{"compound": "SrMn2Sb2", "space_group": "P-3m1", "method": "PBEsol+DMFT", "remark": "not the ground state", "long-time d-shell moment in the paramagnet (maximum over sites) [μ_B]": 3.683, "max. instantaneous d moment [μ_B]": 3.803}